| Compound | Symmetry | System | Method | Remark | Result |
|---|---|---|---|---|---|
| rhombohedral Mg₂FeCo₃ | R3̄m | gallium replacing cobalt (Ga_Co), substituted fraction x = 1/12 | LDA | doubtful | total magnetic moment per cell 18.26 μ_B |
| tetragonal ZrGeO₄ | I4₁/a | phosphorus replacing germanium (P_Ge), substituted fraction x = 1/10 | rVV10 | - | total magnetic moment per cell 0.996 μ_B; largest on-site spin moment 0.255 μ_B |
| hexagonal SiGe | P6̄m2 | neutral missing germanium atom (V_Ge) (site 2 of 3), 36-site supercell | TM | doubtful: the moment doesn't fit the electron count, so bands are partly filled on this k-mesh | total magnetic moment per cell 0.750 μ_B; largest on-site spin moment 0.147 μ_B |
| cubic UNi₄In | F4̄3m | lead replacing indium (Pb_In), substituted fraction x = 1/4 | LDA+SOC | doubtful | total magnetic moment per cell 0.253 μ_B |
| Pb6CdTe7 | I4/mmm | Ag substituting for Pb (site 2 of 3), 1 in 12 | r2SCAN | doubtful: the moment doesn't fit the electron count, so bands are partly filled on this k-mesh | total magnetic moment per cell 0.642 μ_B; largest on-site spin moment 0.164 μ_B |
| HgZnC4N4Se4 | P1 | neutral N interstitial, 28-atom cell | LDA+U | - | total magnetic moment per cell 1 μ_B; largest on-site spin moment 0.162 μ_B |
| monoclinic Mn₂Cl₂BrI | Cm | neutral missing chlorine atom (V_Cl) (site 1 of 2), 24-site supercell | LDA | doubtful: the moment doesn't fit the electron count, so bands are partly filled on this k-mesh | total magnetic moment per cell 0.828 μ_B; largest on-site spin moment 4.248 μ_B |
| Sc3In2AlN6 | P2/m | C substituting for N (next to 4 In and 2 Sc), 8.33% C | LDA | doubtful | total magnetic moment per cell 0.323 μ_B; largest on-site spin moment 0.084 μ_B |
| L12 CoPt₃ | - | hafnium replacing platinum (Hf_Pt), substituted fraction x = 1/24 | r2SCAN | doubtful | total magnetic moment per cell 22.41 μ_B |
| ZnWO4 | P2/c | Mo substituting for Zn, 1 in 4 | WC | doubtful: the moment doesn't fit the electron count, so bands are partly filled on this k-mesh | total magnetic moment per cell 3.357 μ_B; largest on-site spin moment 2.055 μ_B |
| coesite (SiO2) | C2/c | H substituting for O (site 2 of 5), 1 in 16 | r²SCAN+rVV10 | - | total magnetic moment per cell 1 μ_B; largest on-site spin moment 0.215 μ_B |
| kesterite Cu2ZnGeS4 | I-4 | Ta substituting for Cu (site 1 of 2), 1 in 10 | PBEsol | doubtful: the moment doesn't fit the electron count, so bands are partly filled on this k-mesh | total magnetic moment per cell 0.607 μ_B; largest on-site spin moment 0.255 μ_B |
| Ga₂SeS | - | arsenic replacing sulfur (As_S) in a sheet, substituted fraction x = 1/8 | PBEsol+D3 | - | total magnetic moment per cell 1 μ_B; largest on-site spin moment 0.174 μ_B |
| chalcopyrite ZnSnAs₂ | - | niobium replacing tin (Nb_Sn), substituted fraction x = 1/8 | WC | - | total magnetic moment per cell 0.926 μ_B; largest on-site spin moment 0.711 μ_B |
| triclinic MnSb₂S₄ | P1̄ | phosphorus replacing sulfur (P_S) (site 4 of 4), substituted fraction x = 1/16 | r²SCAN+rVV10 | not the ground state | total magnetic moment per cell 19 μ_B; largest on-site spin moment 4.428 μ_B |
| rhombohedral Cr₂CoGaO₆ | R3 | nickel replacing cobalt (Ni_Co), x_Ni = 14.3% | optB86b-vdW+SOC | doubtful | total magnetic moment per cell 38.99 μ_B; largest on-site spin moment 2.772 μ_B; largest magnitude of the atomic orbital moment μL 0.118 μ_B |
| trigonal W₃VS₅Se₃ | P3m1 | neutral missing tungsten atom (Va_W) (site 2 of 3), 36-site supercell | HSE06+D3(BJ) | - | total magnetic moment per cell 3.001 μ_B; largest on-site spin moment 1.115 μ_B |
| Ga5Al2P7 | R3m | neutral Li interstitial, 42-atom cell | PBEsol | doubtful | total magnetic moment per cell 0.001 μ_B; largest on-site spin moment 0.000 μ_B |
| Ruddlesden–Popper Ba₃Sn₂O₇ | - | chromium replacing tin (Cr_Sn), substituted fraction x = 1/4 | r2SCAN | - | total magnetic moment per cell 2 μ_B; largest on-site spin moment 1.770 μ_B |
| orthorhombic CaZrO₃ | Pnma | gadolinium replacing calcium (Gd_Ca), substituted fraction x = 1/8 | HSE06 | doubtful | total magnetic moment per cell 6.25 μ_B; largest on-site spin moment 6.921 μ_B |
| C40 CrSi₂ | P6₂22 | zinc replacing silicon (Zn_Si), substituted fraction x = 1/18 | r²SCAN+rVV10 | - | total magnetic moment per cell 1.962 μ_B; largest on-site spin moment 0.610 μ_B |
| trigonal Pb₃Sn₃S₄Se₂ | P3m1 | neutral antisite lead on the selenium sublattice (Pb_Se) (next to 6 Sn), 36-site supercell | PBEsol | doubtful | total magnetic moment per cell 0.394 μ_B; largest on-site spin moment 0.046 μ_B |
| triclinic In₃Al₃P₅As | P1 | silicon replacing indium (Si_In) (site 2 of 3), substituted fraction x = 1/6 | SCAN | doubtful | total magnetic moment per cell 0.442 μ_B; largest on-site spin moment 0.065 μ_B |
| monoclinic CoC₄N₂H₈O₄ | C2/m | neutral interstitial hydrogen (Hᵢ), 38-site supercell | rVV10 | - | total magnetic moment per cell 5 μ_B; largest on-site spin moment 2.377 μ_B |